Simulation summary

a-Ga-Zn-O (cation ratio Ga:Zn = 5:1), O atom (bonded to 2 Ga and 1 Zn; 1.62 Å from the defect) at interstitial H (charge +1; as a hydroxyl; nearest metals Ga at 2.4 Å, Ga at 2.4 Å, Ga at 2.6 Å, Zn at 2.7 Å and Zn at 3.1 Å); HSE06 on r2SCAN geometries (remark: such values missed their lab check; a learned potential made the glass); ¹⁷O quadrupole coupling constant (C_Q): 3.65 MHz
the aqueous cleavage of the Si-N bond of SiF3-NHSiH3 (a cluster model of silicon nitride) by H3PO4, 6 further explicit waters, etchant at 1 mol/L, associative path; ωB97M-V/SMD//B3LYP-D4 (remark: this method missed its lab check); electronic energy change on forming the reactant complex from the isolated reactants: -27.8 kJ/mol; ΔE_elec of TS1 (Si-O formation) vs. separated reactants: -27.3 kJ/mol; electronic energy of INT1 (adduct) relative to the isolated reactants: -67.7 kJ/mol; electronic energy of the second saddle point (H transfer) relative to the separated-reactant asymptote: -45.1 kJ/mol; Eel(INT2, adduct) − Eel(separated reactants): -77.0 kJ/mol; E_elec of the Si–O bond-forming transition state TS3 relative to the sum of the isolated reactant energies: -62.1 kJ/mol
4H-silicon carbide [P63mc], Si vacancy next to a vanadium dopant on a Si site, Si(h) and Si(k) sites, total magnetization 2 μ_B (q = -1) and 1 μ_B (q = -2); HISS + one-dimensional multiphonon theory with HSE06 coupling (remark: the spin is unsure; a lower electronic state was found; from an extrapolated curve; such values missed their lab check badly, and real capture can be far faster); direct non-radiative multiphonon capture cross-section for electrons at 300 K, defect initially in charge state -1: 4.5e-19 cm²
the reaction N2H4* → NH2NH* + H* on Ir(111) precovered with 1.9 hfac per nm², 1.61 nm² cell, hfac: hexafluoroacetylacetonate; rev-vdW-DF2 (remark: this method missed its lab check on clean surfaces' barriers; the barrier may be too high, as the path starts above the reactants' lowest state); intrinsic activation energy of the surface step, from the adsorbed reactant: 1.16 eV; ETS − E(separately adsorbed products): 1.06 eV